{"formula": "(0001)-oriented β-Si3N4 with 6.0 NH2 and 6.0 NH surface species per nm²", "case": "band of the bend of NH bonded to two Si (mixed with the antisymmetric Si-N stretch of NH bonded to two Si; the higher in wavenumber of 2 such; 2 modes per cell) at the reacting site after the step Mo(CO)6 → Mo(CO)5* + CO, lateral cell size 1.5 nm²", "xc": "rev-vdW-DF2", "remark": "such values missed their lab check in r2SCAN+rVV10; the product may have lower forms", "harmonic wavenumber (intensity-weighted mean) [cm-1]": 1149}
{"formula": "O vacancy with added 2 H near the interface of amorphous Al2O3 on SnO(001)", "case": "SnO side of interface 1, d = 2.7 Å", "xc": "HSE06+D3(BJ)", "remark": "one site in one model; includes a wider rearrangement of the stack; a lower state of another sort isn't counted; the passivant doesn't stay bonded at the defect; not checked against measurements", "binding energy (positive if bound) relative to 2 free H atoms (charge +2 before and after) [eV]": 4.28, "binding energy (positive if bound) relative to 2 free H atoms (Fermi level at the VBM of SnO) [eV]": 4.56, "binding energy (positive if bound) relative to 2 free H atoms (Fermi level at mid-gap of SnO) [eV]": 4.44, "binding energy (positive if bound) relative to 2 free H atoms (Fermi level at the CBM of SnO) [eV]": 4.32}